Calculated properties

Formula  Case  Theory  Remark  Result
otherwise H-terminated Si0.75Ge0.25(001)-(2×1), coherently strained to Si (−1.0% strain)  reaction Si2H6(g) → SiH3* + SiH3* (dissociative adsorption) at the two atoms of one dimer (bare Si and bare Si), slab model with a 2.36 nm² lateral cell  ωB97M-V//r2SCAN+rVV10  r2SCAN+rVV10 missed its lab check on barriers; one random arrangement of the alloy  ΔE‡ (from the adsorbed state) 0.77 eV; ΔE‡ measured from the infinitely separated reactants 0.19 eV; reverse barrier height E_b,rev 2.98 eV; overall energy barrier (largest rise from any state to a later one) 0.77 eV
silicon (100)-(2×1) with a single hydrogen on each dimer atom  etch step (*Si)2(*SiH)SiH + HF(g) + H2O(g) → (*Si)2SiHF + *SiH2 + H2O(g) (HF breaking the Si-Si dimer bond, with H2O as the proton's relay), periodic surface cell, 1.18 nm² in area  HSE06-D3(BJ)//r2SCAN+rVV10  r2SCAN+rVV10 missed its lab check on barriers  barrier height measured from the adsorbed state 1.27 eV; relative energy of the transition state, with the separated reactants as zero 0.64 eV; activation energy of the reverse reaction, measured from the adsorbed products 1.94 eV
otherwise H-covered Si0.25Ge0.75(001)-2×1, strained to the lattice of Si (−3.0%)  reaction SiHCl3(g) → SiHCl2* + Cl* (dissociative adsorption) at the two atoms of one dimer (bare Si and bare Si), 2.36 nm² cell  rev-vdW-DF2//r2SCAN+rVV10  r2SCAN+rVV10 missed its lab check on barriers; a barrierless path may exist; one random arrangement of the alloy  ΔE‡ (from the adsorbed state) 0.26 eV; ΔE‡ measured from the infinitely separated reactants -0.12 eV; reverse barrier height E_b,rev 2.05 eV; overall energy barrier (largest rise from any state to a later one) 0.26 eV
α-cristobalite SiO2(101) with 4.9 single silanols per nm²  reaction O-Sn(NMe2)3* + H2O + H2O → O-Sn(NMe2)2(OH)* + HNMe2 + H2O (co-reactant's ligand exchange; following O-H* + Sn(NMe2)4 → O-Sn(NMe2)3* + HNMe2; the grafted Sn is bonded to one O of the surface), 1.63 nm² cell  RPBE//r2SCAN+rVV10  r2SCAN+rVV10 missed its lab check on barriers  ΔE‡ (from the adsorbed state) 0.65 eV; ΔE‡ measured from the infinitely separated reactants 0.04 eV; reverse reaction barrier relative to the adsorbed product state 0.51 eV; E_a,overall incl. desorption (largest energy increase from any state to a later one) 0.65 eV
otherwise H-saturated Ge(110)  reaction SiH3Cl(g) → SiH2Cl* + H* (dissociative adsorption) at two bonded surface atoms (bare Ge and bare Ge), slab model with a 1.36 nm² lateral cell  RPBE//r2SCAN+rVV10  r2SCAN+rVV10 missed its lab check on barriers  ΔE‡ (from the adsorbed state) 0.75 eV; ΔE‡ measured from the infinitely separated reactants 0.95 eV; reverse barrier height E_b,rev 1.69 eV; overall energy barrier (largest rise from any state to a later one) 0.95 eV
clean tungsten (110) surface  reaction C2H5O* → C2H4O + H* at a full inhibitor layer of ethanol (bound by EtOH → C2H5O* + ½ H2; 6.7 per nm²), 1.48 nm² of surface per supercell  r2SCAN+rVV10  this method missed its lab check on layers' densities and losses  activation energy (E_act) 0.73 eV; reaction energy with products adsorbed 0.07 eV; reaction energy with products at infinite separation 1.47 eV; energy of desorption of the volatile product 1.41 eV
H-covered 4H-SiC(000-1) with bilayer steps, apart from the reacting sites  reaction CH3Cl(g) → CH3* + Cl* (dissociative adsorption; CH3 goes to the C atom and Cl to the Si atom) at an atom of a step's edge and a top atom bonded to it (bare Si and bare C), slab model with a 2.62 nm² lateral cell  r2SCAN+rVV10  this method missed its lab check on barriers  ΔE‡ (from the adsorbed state) 0.81 eV; ΔE‡ measured from the infinitely separated reactants 0.22 eV; reverse barrier height E_b,rev 4.30 eV; overall energy barrier (largest rise from any state to a later one) 0.81 eV
β-Si3N4(10-10) with surface densities of 4.5 NH2/nm² and 4.5 NH/nm²  etch step (*N)2SiF2 + HF(g) + NH3(g) → (*N)SiF3 + *NH + NH3(g) (HF breaking the Si-N back bond, with NH3 as the proton's relay; once the site has reacted with 1 HF), periodic surface cell, 1.32 nm² in area  RPBE//r2SCAN+rVV10  r2SCAN+rVV10 missed its lab check on barriers; a higher saddle may lie on the way; a lower path may exist; the saddle covers only part of the step  barrier height measured from the adsorbed state 1.31 eV; relative energy of the transition state, with the separated reactants as zero 0.65 eV; activation energy of the reverse reaction, measured from the adsorbed products 1.32 eV